DFT results

amorphous SiO2 surface with an OH density of 4.1 nm⁻², tetrakis(dimethylamido)molybdenum adsorbed on a full inhibitor layer of bis(dimethylamino)dimethylsilane (bound by SiMe2(NMe2)2 + H* → SiC4H12N* + C2H7N; 2.1 per nm²), 1.45 nm² surface unit cell; r2SCAN+rVV10 (remark: not checked against measurements; one patch of a glass that a learned potential made; the slab has a lower form); molecular ΔE_ads (negative for binding) -0.65 eV
amorphous HfO2 with no terminating surface groups, reaction Ru(PhEt)(Et-chd) → Ru(PhEt)* + Et-chd (Ru(PhEt)(Et-chd) = (1-ethyl-1,4-cyclohexadiene)(ethylbenzene)ruthenium), 1.19 nm² surface unit cell; rev-vdW-DF2//r2SCAN+rVV10 (remark: r2SCAN+rVV10 missed its lab check on barriers; a lower path may exist; crowded by its periodic images; one patch of a glass that a learned potential made); ΔE‡ (from the adsorbed state) 1.63 eV; apparent barrier (transition state vs. separated reactants) 0.22 eV